baddeleyite-type HfO2, O_i–H_i pair, net spin 1 μB at charge +2 and 0 μB at charge +1, in a metastable form at charge +2
functional: hybrid DFT (HSE06)
remark: the pair isn't bound at some charges; one charge is only metastable; the host itself traps this carrier about as well
double donor level (+/2+) above E_v: 0.01 eV
double donor level (+/2+) below E_c: 5.71 eV